Computed values

According to HSE06, substitutional tellurium on the oxygen site in monoclinic HfO2 (charge +1, spin 1/2, on the O site with 3 Hf at a mean 2.08 Å, about C1 symmetry, nucleus: O with 3 Hf at 2.05 to 2.16 Å, 3.18 Å from the atom with the most spin) (remark: this charge is never the stable one) has a principal component of A(¹⁷O) with the smallest absolute value of -5.62 MHz, a ¹⁷O principal hyperfine coupling constant (middle by magnitude) of -5.88 MHz, a ¹⁷O HFC principal value Aii (greatest in magnitude) of -16.0 MHz and a core contribution to the ¹⁷O Fermi contact term of 2.60 MHz. At the HSE06 level, the complex formed by substitutional nitrogen on the oxygen site and an interstitial copper atom in corundum (Al2O3) (charge -1, spin 1/2, about C1 symmetry, nucleus: O with 4 Al at 1.81 to 2.08 Å and 1 Cu at 2.29 Å, 2.08 Å from the atom with the most spin) (remark: this charge is never the stable one) shows a principal component of A(¹⁷O) with the smallest absolute value of -136 MHz, a ¹⁷O principal hyperfine coupling constant (middle by magnitude) of -136 MHz, a ¹⁷O HFC principal value Aii (greatest in magnitude) of -176 MHz and a core contribution to the ¹⁷O Fermi contact term of 8.79 MHz. According to HSE06, the complex formed by substitutional chlorine on the oxygen site and an oxygen self-interstitial in monoclinic ZrO2 (charge -2, spin 1/2, on the O site with 3 Zr at a mean 2.09 Å, about C1 symmetry, nucleus: O with 4 Zr at 2.13 to 2.23 Å, 2.16 Å from the atom with the most spin) has a principal component of A(¹⁷O) with the smallest absolute value of 3.40 MHz, a ¹⁷O principal hyperfine coupling constant (middle by magnitude) of -4.75 MHz, a ¹⁷O HFC principal value Aii (greatest in magnitude) of 5.12 MHz and a core contribution to the ¹⁷O Fermi contact term of 0.61 MHz. According to HSE06, substitutional yttrium on the hafnium site in ordered Hf0.5Zr0.5O2 (#7) (polar orthorhombic phase, Hf and Zr in alternate (001) planes, charge +1, spin 1, about C1 symmetry, nucleus: O with 2 Zr at 2.11 to 2.16 Å, 1 O at 2.29 Å and 1 Y at 2.35 Å, 4.38 Å from the atom with the most spin) (remark: a lower, rearranged state exists; the defect's images may have set the spin's place) has a principal component of A(¹⁷O) with the smallest absolute value of 14.6 MHz, a ¹⁷O principal hyperfine coupling constant (middle by magnitude) of 15.4 MHz, a ¹⁷O HFC principal value Aii (greatest in magnitude) of -114 MHz and a core contribution to the ¹⁷O Fermi contact term of 37.0 MHz.